r2SCAN predicts that a substitutional Hg impurity at the In site (Hg_In) in Ca₅In₂ [C2/c] (1 in every 8 substituted) (remark: doubtful: a label or description may not fit the structure that was computed) has a lattice constant a of 10.72 Å.
r2SCAN gives ordered Cd₀.₂₅Hg₀.₇₅S₀.₂₅Te₀.₇₅ [Pmm2] a lattice constant a of 4.544 Å, a lattice constant b of 4.552 Å and a lattice constant c of 12.72 Å.
PBEsol gives a substitutional Zr impurity at the Mn site (Zr_Mn) in MnAl (manganese aluminum) [P4/mmm] (1 in every 16 substituted) a lattice constant a of 2.736 Å, a lattice constant c of 3.522 Å, a mean distance from the doped site to its 12 nearest neighbours of 2.750 Å and a change in volume per atom of 3.484 %.
r2SCAN predicts that Pd₂Bi [P6̄2m] has a lattice constant a of 7.738 Å, a lattice constant c of 3.262 Å, a density of 12.42 g/cm³, a mean distance to the nearest neighbour of 2.773 Å and a shortest distance between two atoms of 2.723 Å.
r2SCAN gives Lu substituting for Sc in ScAlO3 perovskite [Pnma] (1 in 8) a lattice constant a of 5.240 Å, a lattice constant b of 7.223 Å, a lattice constant c of 4.951 Å, a mean distance from the doped site to its 8 nearest neighbours of 2.322 Å and a change in volume per atom of 0.925 %.
r2SCAN gives CaAuInGa [C2/m] a lattice constant a of 10.54 Å, a lattice constant b of 4.525 Å, a lattice constant c of 7.247 Å, a density of 8.111 g/cm³, a mean distance to the nearest neighbour of 2.815 Å and a β of the conventional cell of 92.38 °.
r2SCAN gives a substitutional Ga impurity at the Zn site (Ga_Zn) in spinel Sc₂ZnO₄ (1 in every 4 substituted) a lattice constant a of 8.717 Å, a mean distance from the doped site to its 4 nearest neighbours of 1.920 Å and a change in volume per atom of -0.323 %.
PBEsol predicts that ScFeGe [I4/mmm] has a lattice constant a of 3.875 Å and a lattice constant c of 12.49 Å.
r2SCAN+D3(BJ) predicts that Pt3TeSSe4 [P3m1] has a lattice constant a of 3.754 Å and a lattice constant c of 15.60 Å.
PBEsol gives Sn4Ge4AsO15 [Imm2] a lattice constant a of 6.502 Å, a lattice constant b of 12.52 Å and a lattice constant c of 6.886 Å.
PBEsol gives ErTl [Pm3̄m] a lattice constant a of 3.765 Å. As measured, it has a = 3.715 Å (CsCl type, 298 K).
PBEsol predicts that Sn₂HgSeTe₂ [C2] has a lattice constant a of 7.376 Å, a lattice constant b of 13.01 Å, a lattice constant c of 4.348 Å, a density of 7.606 g/cm³, a mean distance to the nearest neighbour of 2.962 Å and a mean distance from Hg to its 6 nearest neighbours of 3.052 Å.